{"formula": "AgAl5Ti", "sg": "P4/mmm", "xc": "SCAN", "computed band gap [eV]": 0.00}
{"formula": "NaSSeY", "sg": "R3m", "xc": "GGA-PBEsol", "ΔEf [eV atom⁻¹]": -1.80}
{"formula": "zinc-blende BeS", "sg": "F-43m", "xc": "HSE", "computed band gap [eV]": 4.16, "observed": "band gap = 5.5 eV"}
{"formula": "I2Sr2Te", "sg": "P-3m1", "xc": "MS1", "electron effective mass m* [m_0]": 0.54}
{"formula": "ordered Mg0.5Hg0.5O", "sg": "R-3m", "xc": "HSE", "lattice parameter a [angstrom]": 3.217, "unit cell dimension c [angstrom]": 18.07, "mass per unit volume [g cm⁻³]": 7.904, "mean nearest-neighbour (NN) spacing [angstrom]": 2.017, "minimum distance from Mg to its nearest neighbors [angstrom]": 2.124, "longest Mg–neighbour distance in the first coordination sphere [angstrom]": 2.124}
{"formula": "Ba2Er2O5", "sg": "C2/m", "case": "+0.75% biaxial strain in the (010) plane", "xc": "GGA-PBEsol", "cell volume per atom [Å^3/atom]": 16.8}
{"formula": "Zr2SiGeO8", "sg": "I-4m2", "case": "+2% biaxial strain in the (110) plane", "xc": "rigid-ion Morse (force field)", "cell volume per atom [Å^3/atom]": 11.6}
{"formula": "CoP2Si", "sg": "C2", "xc": "PBEsol+DMFT", "computed band gap [eV]": 0.00}
{"formula": "LuTi2Ga4", "sg": "I4/mmm", "case": "+2.4% uniaxial strain along [001]", "xc": "HSE12+SOC", "cell volume per atom [Å^3/atom]": 17.4}
{"formula": "HfNi5", "sg": "Cmmm", "case": "biaxial ε∥ = -3%, (100) plane", "xc": "GGA-PBEsol", "softest optical mode frequency at q = 0 (negative if unstable) [cm^-1]": 116.4}
{"formula": "ZnAlInO4", "sg": "Imma", "xc": "r²SCAN+D4", "ΔEf [eV atom⁻¹]": -2.30}
{"formula": "B2NP", "sg": "I-42d", "case": "biaxial ε∥ = -2.4%, (001) plane", "xc": "SevenNet-l3i5 (machine-learned potential)", "strain energy [meV/atom]": 13.24, "average in-plane stress (tensile positive) [GPa]": -10.55}
{"formula": "Ni2PtSc", "sg": "P4/mmm", "case": "at 10 gigapascals", "xc": "HSE", "average DOS within approximately ±0.2 eV of the Fermi level [states/eV per atom]": 0.206, "degree of spin polarisation around EF [%]": -54.02, "highest spin magnetic moment among all atomic sites [Bohr magnetons]": 0.521}
{"formula": "ordered Zr0.5Ti0.5", "sg": "P4/mmm", "xc": "PET-OMAD-S (machine-learned potential)", "aggregate shear-wave velocity VS [km s⁻¹]": 1.772, "θD from the mean sound velocity [K]": 222.7}
{"formula": "CuNiO2", "sg": "C2/m", "case": "+1% biaxial strain in (001), no Poisson relaxation", "xc": "N12", "magnetic moment per atom [Bohr magnetons per atom]": 0.25}
{"formula": "HgPbSSe", "sg": "P63mc", "xc": "WC", "computed band gap [eV]": 0.39}